Calculated properties

Within r2SCAN+rVV10, the Mo/o-ZrO2/Mo stack in short circuit ((001)-oriented Pca2_1 film, (110)-oriented metal) (8 cation planes thick, bcc Mo strained to fit the film, abrupt single-domain model, polarization counted from cubic fluorite, with 1/2 O removed for each outermost cation at its top interface, polarized away from the top interface) (remark: not checked against measurements) is found to have an out-of-plane zero-field polarization of the structure in the film's middle (counted from cubic fluorite) of 54.2 μC/cm², an electric displacement field in the film's middle of 54.4 μC/cm², an out-of-plane strain in the film's middle (relative to the bulk at the same in-plane lattice) of -0.1 % and a mean out-of-plane polar cation-anion offset in the bulk of 0.29 Å.
a short-circuited Ru(0001)/wurtzite AlN(0001)/Ru(0001) capacitor (16-cation-plane film, A3 (hcp) Ru strained to the film's in-plane lattice, idealized abrupt single-domain geometry) was studied in r2SCAN+rVV10 (remark: not checked against measurements), where its out-of-plane zero-field polarization of the structure in the film's middle (counted from the layered hexagonal structure) equals 135.3 μC/cm², its out-of-plane strain in the film's middle (relative to the bulk at the same in-plane lattice) equals 0.0 % and its mean out-of-plane polar cation-anion offset in the bulk equals 0.59 Å.
Within r2SCAN+rVV10, the RuAl/Zn0.67Mg0.33O/RuAl stack in short circuit ((0001)-oriented wurtzite film, Al-terminated (001) electrodes) (8 cation layers thick, ordered alloy with zigzag minority-cation chains, CsCl-type RuAl strained to match the film, abrupt interfaces, single domain) (remark: not checked against measurements; the electrode is strained by up to 5.9%; carriers spilled into the film in r2SCAN+rVV10, so barriers and fields reflect a pinned band edge, not the interface) is found to have an out-of-plane zero-field polarization of the structure in the film's middle (counted from the layered hexagonal structure) of 81.8 μC/cm².
Within r2SCAN+rVV10, a short-circuited Ru(0001)/wurtzite Al0.86B0.14N(0001)/Ru(0001) capacitor (8-cation-layer film, minority cations ordered in zigzag chains, hcp-Ru electrodes strained to the film lattice, monodomain) (remark: not checked against measurements; an interface reacted) is found to have an out-of-plane zero-field polarization of the structure in the film's middle (counted from the layered hexagonal structure) of 140.2 μC/cm², an electric displacement field in the film's middle of 141.8 μC/cm² and an out-of-plane strain in the film's middle (relative to the bulk at the same in-plane lattice) of 0.2 %.